compound	symmetry	case	functional	remark	result
Ru2Al3	I4/mmm	Bi on Al's site, the lowest of the inequivalent sites	RPBE on r2SCAN geometries	not checked against measurements	dissolution energy of Bi with elemental bulk Bi and Al as reference states 2.93 eV
amorphous Al2O3 with one added Pt atom	-	charge state q = +2, electron chemical potential at midgap, average over the cells' most stable sites	r2SCAN	not checked against measurements; a learned potential made the glass	insertion energy relative to bulk Pt 3.95 eV; E_sol (ref. free Pt atom) -1.72 eV
tetragonal Nb4N3	I4/mmm	vanadium substitutional on Nb, most stable of the symmetry-inequivalent sites, chemical-potential limits from the pure elements or the onset of spontaneous vacancies, other compounds neglected	RPBE on r2SCAN geometries	not checked against measurements	heat of solution of bulk vanadium at the Nb-rich limit 0.17 eV; heat of solution of bulk vanadium at the N-rich limit -1.21 eV
hexagonal Ti5Si3	P63/mcm	vanadium substitutional on Ti, most stable of the symmetry-inequivalent sites	optB86b-vdW on r2SCAN geometries	not checked against measurements	dissolution energy of V with elemental bulk V and Ti as reference states 0.11 eV
hexagonal Pd2Si	P-62m	W at an interstitial site (W(i))	RPBE on r2SCAN geometries	not checked against measurements; a lower, disordered structure isn't counted; it pushes an atom of Pd off its site	heat of solution of W from bulk tungsten 2.54 eV
an extra Ge atom in amorphous SiBCN with 8% H	-	charge 0, mean over cells' lowest sites	HSE06 on r2SCAN geometries	not checked against measurements; the glass is a bond-switching model; the guest binds to a flaw of the glass in some cells; the glass settled further in some cells	E_sol (ref. free Ge atom) -3.95 eV
amorphous MgAl2O4 with one added Ru atom	-	charge state q = +2, electron chemical potential at midgap, average over the cells' most stable sites	PBEsol on r2SCAN geometries	not checked against measurements; a learned potential made the glass	insertion energy relative to bulk Ru 4.24 eV; E_sol (ref. free Ru atom) -3.53 eV
amorphous HfAl2O5 with one added Ir atom	-	charge state q = -1, electron chemical potential at midgap, average over the cells' most stable sites	HSE06 on r2SCAN geometries	not checked against measurements; a learned potential made the glass; the glass settled further in some cells	E_sol (ref. free Ir atom) -2.12 eV
hexagonal MoC	P-6m2	Be substitutional on C (Be(C))	RPBE on r2SCAN geometries	not checked against measurements	defect formation energy of dissolved Be, carbon chemical potential from diamond, Be from its bulk 2.93 eV
Si-rich a-SiN:H with 13 at.% H (Si52N56H16 model)	-	one HF molecule, min.-energy site, 1 cell, d(center–nearest atom) = 2.36 Å in pristine glass, min. contact d(H···N) = 1.64 Å	rev-vdW-DF2 on r2SCAN+rVV10 geometries	not checked against measurements; the glass is a bond-switching model; for the intact gas, which may also react with the glass	solution energy (relative to the free gas, negative if bound) -0.48 eV
hexagonal NbB2	P6/mmm	V_B–O complex, O coordination: 1 B, vacancy E_f included, O ref.: H2O with H2 evolved, B ref.: pure element	r2SCAN+rVV10 on rescaled r2SCAN geometries	not checked against measurements; the real crystal is probably full of vacancies, unlike this ideal one	solution energy E_sol excluding zero-point energy 3.27 eV; solution energy E_sol with r²SCAN ZPE 3.05 eV
orthorhombic RhSi	Pnma	Co substitutional on Rh (Co(Rh))	optB86b-vdW on r2SCAN geometries	not checked against measurements	dissolution energy of Co with elemental bulk Co and Rh as reference states 0.76 eV
Ni2Al3	P-3m1	Cr on Ni's site, rich limits set by the pure elements or spontaneous vacancies, ignoring other compounds	r2SCAN	not checked against measurements	heat of solution of bulk chromium at the Ni-rich limit 2.34 eV; heat of solution of bulk chromium at the Al-rich limit 0.75 eV
hexagonal TaN	P-62m	Ru substitutional on N (Ru(N)), chemical potentials bounded by the elemental phases or spontaneous vacancy formation, competing compounds not considered	RPBE on r2SCAN geometries	not checked against measurements; may not be converged with the cell's size	heat of solution of bulk ruthenium at the Ta-rich limit 4.96 eV; heat of solution of bulk ruthenium at the N-rich limit 6.92 eV
amorphous TiSi2O6	-	one CO molecule, at one cell's lowest site, centred 2.62 Å from the nearest atom of the undisturbed glass, closest contact C to Ti 2.60 Å	r2SCAN on r2SCAN+rVV10 geometries	not checked against measurements; a learned potential made the glass; bonds of the glass change; counted from a lower form of the glass	solution energy (relative to the free gas, negative if bound) -0.06 eV
V2AlC	P63/mmc	Ta on Al's site	RPBE on r2SCAN geometries	not checked against measurements	dissolution energy of Ta with elemental bulk Ta and Al as reference states 0.95 eV
amorphous TaN with one added Au atom	-	inserted into the largest voids, then relaxed, average over sites	r2SCAN	not checked against measurements; a learned potential made the glass; an estimate, as the glass settled further at some sites	insertion energy relative to bulk Au 1.00 eV
MoSi2	I4/mmm	Bi on Si's site	optB86b-vdW on r2SCAN geometries	not checked against measurements; may not be converged with the cell's size	dissolution energy of Bi with elemental bulk Bi and Si as reference states 3.78 eV
one Rb interstitial in porous carbon-doped oxide (SiCOH) with a methyl-to-Si ratio of 2/3	-	charge state 0, averaged over the lowest-energy site in each cell	r2SCAN	not checked against measurements; the glass is a bond-switching model; charge or spin leaves the guest in some cells	insertion energy relative to bulk Rb 0.35 eV; E_sol (ref. free Rb atom) -0.39 eV
an extra Mo atom in densified amorphous SiO2	-	charge +2, Fermi level at mid-gap, mean over cells' lowest sites	HSE06 on r2SCAN geometries	not checked against measurements; the glass is a bond-switching model	E_sol (ref. free Mo atom) -1.26 eV
orthorhombic ZrSi2	Cmcm	Ir substitutional on Si (Ir(Si)), most stable of the symmetry-inequivalent sites, chemical-potential limits from the pure elements or the onset of spontaneous vacancies, other compounds neglected	PBEsol on r2SCAN geometries	not checked against measurements	heat of solution of bulk iridium at the Zr-rich limit -1.12 eV; heat of solution of bulk iridium at the Si-rich limit 0.02 eV
cubic Ni3Si	Pm-3m	Au substitutional on Ni (Au(Ni)), chemical potentials bounded by the elemental phases or spontaneous vacancy formation, competing compounds not considered	PBEsol on r2SCAN geometries	not checked against measurements	heat of solution of bulk gold at the Ni-rich limit 1.37 eV; heat of solution of bulk gold at the Si-rich limit 0.67 eV
hexagonal Ti2AlN	P63/mmc	Fe substitutional on Ti (Fe(Ti))	optB86b-vdW on r2SCAN geometries	not checked against measurements	dissolution energy of Fe with elemental bulk Fe and Ti as reference states 2.40 eV
cubic Mo3Al	Pm-3n	Ti substitutional on Al (Ti(Al)), chemical potentials bounded by the elemental phases or spontaneous vacancy formation, competing compounds not considered	r2SCAN	not checked against measurements	heat of solution of bulk titanium at the Mo-rich limit -0.12 eV; heat of solution of bulk titanium at the Al-rich limit 0.91 eV